DFT results

With HSE06 (partly with r2SCAN force constants) + T-matrix and Boltzmann transport, we obtain for Co on C's site in 4H-SiC [P63mc] (4H polytype, quasi-cubic (k) C site, charge -1, Co relaxed off the site, like an interstitial beside a vacancy, no free-carrier scattering, 1e20 defects/cm³, averaged over directions) (remark: the same calculation in r2SCAN missed its lab check on dopants that give free carriers; from a small supercell, whose images affect the defect strongly) a lattice thermal conductivity κ_L at 300 K in the mass-only approximation for defect scattering of 243 W m⁻¹ K⁻¹.